{"formula": "the gas-phase reaction WCl(NMe2)5 → WCl(NMe2)4 + NMe2", "xc": "r2SCAN-D4//PBE0-D3(BJ)", "remark": "not checked against measurements", "bond strength as the dissociation enthalpy at T = 298 K [kJ/mol]": 197.0}
{"formula": "the gas-phase reaction AgCl(CO) → AgCl + CO", "xc": "ωB97M(2)//PBE0-D3(BJ)", "remark": "not checked against measurements", "bond strength as the dissociation enthalpy at T = 298 K [kJ/mol]": 110.0}
{"formula": "gas-phase reaction SbCl2(OH) → SbCl2 + OH", "xc": "ωB97M(2)//PBE0-D3(BJ)", "remark": "not checked against measurements", "bond strength as the dissociation enthalpy at T = 298 K [kJ/mol]": 360.9}
{"formula": "gas-phase reaction SiMe3(CH2Ph) → SiMe3 + CH2Ph", "xc": "PBE0-D3(BJ)", "bond strength as the dissociation enthalpy at T = 298 K [kJ/mol]": 319.0, "ΔS of reaction at T = 298 K and p = 1 bar [J/(mol K)]": 184}